compound & case & functional & remark & result \\
\hline
isolated slab with 4 metal-atom layers built from bulk ferroelectric Pca21 ZrO2 in the (011) orientation & P ∥ c, 3 H2O(ads) per face and 1 H⁺ transferred (+ face → − face) per 38 Å² cell & one-shot HSE06 on r²SCAN+rVV10 orbitals and geometries & not checked against measurements & surface energy σ (mean of both faces, relative to the crystal and free H2O at 0 K) -0.09 J m-2; relative energy ΔE taking the bulk m-phase (P21/c) and isolated H2O at 0 K as zero 10.4 meV per cation \\
freestanding Hf0.5Zr0.5O2 membrane with (201) faces and 12 cation layers, derived from the antipolar orthorhombic Pbca polymorph & Miller indices referred to a 10.0 × 5.2 × 5.1 Å cell, alternating Hf and Zr planes, clean surface & r²SCAN+rVV10 & not checked against measurements & surface energy σ (mean of both faces) 1.87 J m-2; relative energy ΔE referenced to monoclinic P21/c bulk 384.4 meV per cation; E_rel of the parent crystal (reference: bulk monoclinic P21/c) 21.6 meV per cation; abs(E_vac(top face) − E_vac(bottom face)) 0.00 eV \\